Calculated properties

## amorphous SiO2 with 4.1 OH per nm², reaction O-H* + Hf(MeCp)2Me(OMe) → O-Hf(MeCp)2(OMe)* + CH4 (Hf(MeCp)2Me(OMe) = methoxo(methyl)bis(methylcyclopentadienyl)hafnium), 1.45 nm² cell
optB88-vdW//r²SCAN+rVV10 results
remark: r2SCAN+rVV10 missed its lab check on barriers; a lower path may exist; one patch of a glass that a learned potential made; the reference surface relaxed to a lower form; the slab has a lower form
ΔE‡ (from the adsorbed state): 0.78 eV
transition-state energy referenced to the reactants at infinite separation: -1.06 eV